Simulation summary

Within r2SCAN, Ca7ScF16 (Fm-3m) is found to have a bulk modulus of 92 GPa. Within r2SCAN+rVV10, Re3Ni (#59) is found to have a bulk modulus of 368 GPa. β-zirconium nitride bromide was studied in r2SCAN+rVV10, where its bulk modulus equals 54 GPa. Within r2SCAN+U, CaLaCrTiO6 (#7) is found to have a bulk modulus of 191 GPa. Hf2Mo3Si4 (#62) was studied in r2SCAN, where its bulk modulus equals 205 GPa. Within r2SCAN, CaCu9Ga4 (#140) is found to have a bulk modulus of 117 GPa. ScAlGe (#63) was studied in r2SCAN, where its bulk modulus equals 96 GPa. Within PBEsol, Nb5Cu (#123) is found to have a bulk modulus of 182 GPa. Zr2Ni3Si4 (#64) was studied in PBEsol, where its bulk modulus equals 187 GPa. Within r2SCAN+rVV10, double perovskite lanthanum magnesium titanate is found to have a bulk modulus of 163 GPa. Sc4BiS2 (#63) was studied in r2SCAN+rVV10, where its bulk modulus equals 90 GPa. UTcIr2 (#123) was studied in r2SCAN, where its bulk modulus equals 279 GPa. Within r2SCAN+rVV10, LaC2IO6 (#15) is found to have a bulk modulus of 70 GPa. Within r2SCAN, Zr4Pd2N (#227) is found to have a bulk modulus of 164 GPa. Within PBEsol, YMgCo2Ni2 (#44) is found to have a bulk modulus of 137 GPa. Within r2SCAN+rVV10, AlSiCN (#26) is found to have a bulk modulus of 218 GPa.